Computed values

PBEsol predicts that monoclinic intermetallic Ti8LiPtCu2 [C2/m, #12] (remark: doubtful: it relaxed to a cell whose proportions differ from the given one's by over 8%) has a bulk modulus of 127 GPa. PBEsol predicts that Sr3PbSe4 [P4/mmm] (remark: doubtful) has a static permittivity of 38. PBEsol predicts that monoclinic ordered Cs0.5Rb0.5H2As [Pm, #6] (remark: without LO-TO splitting) has a top optical phonon of 2050 cm⁻¹. r2SCAN gives monoclinic ordered Ba0.5Sr1.5MgSb0.5As1.5 [Cm, #8] a volume of 31 Å³ per atom. WC predicts that Li3BiS4 [I-42m] (remark: doubtful) has a mean electron mass of 0.64 electron masses. vdW-DF3-opt1 predicts that RhPt2Ge2 [P-3m1] has a volume of 16 Å³ per atom. PBEsol gives tetragonal intermetallic CoNi2Ga3 [P4/mmm, #123] (P = 4 GPa) a lowest optical phonon at the zone centre (negative if imaginary) of 114.0 cm⁻¹. HSE06 gives orthorhombic Cu2HgSiS2Se2 [Fmm2, #42] a calculated band gap of 1.4 eV. r²SCAN0 predicts that orthorhombic ordered Mg0.2Cd0.8S0.4Se0.6 [Imm2, #44] has a calculated band gap of 2.9 eV. BEEF-vdW predicts that tetragonal CuIn2AsTe2 [I-4m2, #119] has a volume of 32 Å³ per atom. r2SCAN predicts that AgGaTe2 [I-42d] has a density of 5.852 g/cm³, a mean distance to the nearest neighbour of 2.679 Å, a lattice constant a of 6.364 Å, a lattice constant c of 12.13 Å and a mean distance from the Te site to its 4 nearest neighbours of 2.715 Å. Measurements on AgGaTe2 (I-42d) find a density of 6.05 g/cm³ (chalcopyrite, X-ray) and a = 6.301, c = 11.96 Å (chalcopyrite, 298 K). r2SCAN predicts that cubic zinc platinum arsenide ZnPtAs [F-43m, #216] (constrained to the MgPtAs lattice) has a density of states within about 0.2 eV of the Fermi level of 0.388 states/eV per atom, a mean Fermi velocity of 7.744 10⁵ m/s, a Drude plasma energy (mean over directions) of 5.987 eV and a resistivity times mean free path, ρλ (mean over directions) of 11.48 10⁻¹⁶ Ω m².